## Sc2RuIn [P4/mmm], r2SCAN structure
LAK results
Fermi velocity averaged over the Fermi surface: 7.08 ×10⁵ m/s

## BaMg2Si2 [I4/mmm], r2SCAN structure
LAK results
Fermi velocity averaged over the Fermi surface: 4.90 ×10⁵ m/s

## AlLu3Ni8 [P63/mmc], DFT-r2SCAN optimised crystal structure
DFT (r2SCAN) results
Fermi velocity averaged over the Fermi surface: 2.18 ×10⁵ m/s

## Mo3Re2C [P4132], r2SCAN structure
DFT (PBEsol) results
Fermi velocity averaged over the Fermi surface: 1.82 ×10⁵ m/s

## LuOs2Si2 [I4/mmm], DFT-r2SCAN optimised crystal structure
hybrid DFT (HSE06) results
Fermi velocity averaged over the Fermi surface: 5.90 ×10⁵ m/s

## Ge5Ir3La2 [Ibam], after r2SCAN structural relaxation, unit cell with c < a < b
LAK results
Fermi velocity averaged over the Fermi surface: 4.05 ×10⁵ m/s

## CaNi2P2 [I4/mmm], DFT-r2SCAN optimised crystal structure
hybrid DFT (HSE06) results
Fermi velocity averaged over the Fermi surface: 7.26 ×10⁵ m/s

## AlLuPd [P-62m], DFT-r2SCAN optimised crystal structure
r2SCAN + SOC results
Fermi velocity averaged over the Fermi surface: 5.59 ×10⁵ m/s

## BaMg4Si3 [P4/mmm], r2SCAN structure
DFT (r2SCAN) results
Fermi velocity averaged over the Fermi surface: 4.00 ×10⁵ m/s

## Ga12Lu4Ni [Im-3m], DFT-r2SCAN optimised crystal structure
DFT (r2SCAN) results
Fermi velocity averaged over the Fermi surface: 7.02 ×10⁵ m/s

## Ge6Lu4Ru7 [Im-3m], DFT-r2SCAN optimised crystal structure
r2SCAN + SOC results
Fermi velocity averaged over the Fermi surface: 2.39 ×10⁵ m/s

## In2LaPd [Cmcm], after r2SCAN structural relaxation, unit cell with a < c < b
hybrid DFT (HSE06) results
Fermi velocity averaged over the Fermi surface: 4.50 ×10⁵ m/s

## C4OsSc3 [Immm], r2SCAN-relaxed structure, a < b < c
LAK results
Fermi velocity averaged over the Fermi surface: 4.78 ×10⁵ m/s

## hexagonal Ge3Nb5, DFT-r2SCAN optimised crystal structure
hybrid DFT (HSE06) results
Fermi velocity averaged over the Fermi surface: 3.38 ×10⁵ m/s

## Nb5Si3 [I4/mcm], DFT-r2SCAN optimised crystal structure
LAK results
Fermi velocity averaged over the Fermi surface: 5.12 ×10⁵ m/s

## C5Cl2La4 [C2/m], r2SCAN-relaxed structure, b < c < a
r2SCAN + SOC results
Fermi velocity averaged over the Fermi surface: 4.56 ×10⁵ m/s

## rock-salt PZr, DFT-r2SCAN optimised crystal structure
hybrid DFT (HSE06) results
Fermi velocity averaged over the Fermi surface: 9.83 ×10⁵ m/s

## CaGa2Ni [Cmcm], after r2SCAN structural relaxation, unit cell with a < c < b
DFT (PBEsol) results
Fermi velocity averaged over the Fermi surface: 6.17 ×10⁵ m/s

## NbSe3 [P21/m], r2SCAN structure, axes b < a < c
r2SCAN + SOC results
remark: without dispersion, so weakly bound layers or chains may lie too far apart
Fermi velocity averaged over the Fermi surface: 4.01 ×10⁵ m/s

## Bi2S6Ta3 [P63/mcm], DFT-r2SCAN optimised crystal structure
LAK results
Fermi velocity averaged over the Fermi surface: 4.62 ×10⁵ m/s

## Rh3W [P63/mmc], DFT-r2SCAN optimised crystal structure
r2SCAN + SOC results
Fermi velocity averaged over the Fermi surface: 4.09 ×10⁵ m/s

## AsCV2 MAX phase, DFT-r2SCAN optimised crystal structure
DFT (r2SCAN) results
Fermi velocity averaged over the Fermi surface: 3.92 ×10⁵ m/s

## PbPdY [P-62m], DFT-r2SCAN optimised crystal structure
LAK results
Fermi velocity averaged over the Fermi surface: 5.28 ×10⁵ m/s

## Au2BaSb2 [P21/m], structure optimized with r2SCAN, axes chosen so that c > a > b
DFT (PBEsol) results
remark: without dispersion, so weakly bound layers or chains may lie too far apart
Fermi velocity averaged over the Fermi surface: 6.88 ×10⁵ m/s